- In3GaN4 (P-43m): PBEsol crystal density 6.785 g cm⁻³, mean nearest-neighbor separation 2.042 Å, lattice parameter a 4.864 Å, mean In–neighbor distance (4 nearest neighbors) 2.154 Å, mean Ga–neighbor distance (4 nearest neighbors) 1.974 Å
- TiN(110), 6.0 Å thin film: PW91 near-Fermi-level density of states (DOS, window half-width ≈ 0.2 eV) 0.556 states/eV per atom
- HfVN2 (P3m1), +2.4% biaxial strain in the (0001) plane: PBEsol lattice parameter a 3.004 Å, lattice constant c 5.232 Å
- Zr3TiN4 (Pmmm), neutral interstitial H atom (H(i)), 32-site supercell: PBE near-Fermi-level density of states (DOS, window half-width ≈ 0.4 eV) 0.362 states/eV per atom